First-principles data

HSE06 (relaxed in HSE06) predicts that an O vacancy holding one H in amorphous In-Ta oxide (In:Ta = 5:1) (Fermi level at the conduction band minimum, against ½O2 and ½H2) (remark: a learned potential made the glass; not checked against measurements; single trapped electrons weren't searched, and may be lower in hybrids; at some sites another trap is over 1 eV lower) has a site-to-site variation (standard deviation) of ΔH_f for the defect with charge -1 of 0.64 eV.
hybrid DFT (HSE06) predicts that O-site vacancy in a low-density amorphous InGaZnO₄ model (5.24 g/cm³) (E_F = E_CBM, μ = ½E(O₂)) (remark: a learned potential made the glass; not checked against measurements) has a site-to-site variation (standard deviation) of ΔH_f for the defect with charge +2 of 0.73 eV.
hybrid DFT (HSE06) predicts that one H trapped in an O vacancy in amorphous SnO₂ (n-type limit (E_F at the CBM), references ½O₂ and ½H₂) (remark: a learned potential made the glass; not checked against measurements) has a site-to-site variation (standard deviation) of ΔH_f for the defect with charge +1 of 0.45 eV.
HSE06 (relaxed in HSE06) predicts that missing oxygen atom in amorphous In-Ga-Mg oxide with In, Ga and Mg in the atomic ratio 1:1:1 (E_F = E_CBM, μ = ½E(O₂)) (remark: a learned potential made the glass; not checked against measurements; at some sites another trap is over 1 eV lower) has a site-to-site variation (standard deviation) of ΔH_f for the defect with charge 0 of 0.46 eV.
DD-PBE0 gives interstitial oxygen in amorphous indium gallium zinc oxide (In:Ga:Zn = 10:1:1) (E_F = E_CBM, μ = ½E(O₂)) (remark: a learned potential made the glass; not checked against measurements, and a related check on crystals missed) a site-to-site variation (standard deviation) of ΔH_f for the defect with charge 0 of 0.21 eV.
DD-PBE0 gives an O vacancy holding one H in amorphous Sn-Zn oxide (Sn:Zn = 1:2) (n-type limit (E_F at the CBM), references ½O₂ and ½H₂) (remark: a learned potential made the glass; not checked against measurements) a site-to-site variation (standard deviation) of ΔH_f for the defect with charge +1 of 0.27 eV.
HISS gives interstitial O in amorphous In-Ga oxide (In:Ga = 3:1) (Fermi level at the conduction band minimum, against ½O2) (remark: a learned potential made the glass; not checked against measurements, and a related check on crystals missed) a site-to-site variation (standard deviation) of ΔH_f for the defect with charge 0 of 0.16 eV.
DFT (r2SCAN) predicts that H_i in a-Sn-Zn-O (Sn:Zn = 1:1) (E_F = E_CBM, μ = ½E(H₂)) (remark: a learned potential made the glass; not checked against measurements; some of its traps are shallow in r2SCAN, and may ionise in a larger cell) has a site-to-site variation (standard deviation) of ΔH_f for the defect with charge -1 of 0.40 eV.
HISS predicts that an O vacancy in amorphous Ga-Sn-Zn oxide (Ga:Sn:Zn = 1:2:4) (Fermi level at the conduction band minimum, against ½O2) (remark: a learned potential made the glass; not checked against measurements; some of its traps are shallow in r2SCAN, and may ionise in a larger cell) has a site-to-site variation (standard deviation) of ΔH_f for the defect with charge 0 of 0.74 eV.
HISS gives O_i in a-Ga-Zn-O (Ga:Zn = 1:2) (E_F = E_CBM, μ = ½E(O₂)) (remark: a learned potential made the glass; not checked against measurements, and a related check on crystals missed) a site-to-site variation (standard deviation) of ΔH_f for the defect with charge 0 of 0.34 eV and a site-to-site variation (standard deviation) of ΔH_f for the defect with charge -2 of 0.31 eV.
HSE06 (relaxed in HSE06) predicts that V_O defect in amorphous In-Sn oxide, In/Sn = 5/1 (E_F = E_CBM, μ = ½E(O₂)) (remark: a learned potential made the glass; not checked against measurements) has a site-to-site variation (standard deviation) of ΔH_f for the defect with charge +2 of 0.67 eV.
DD-PBE0 gives O_i in a-In-Zn-O (In:Zn = 1:3) (E_F = E_CBM, μ = ½E(O₂)) (remark: a learned potential made the glass; not checked against measurements, and a related check on crystals missed) a site-to-site variation (standard deviation) of ΔH_f for the defect with charge -2 of 0.22 eV.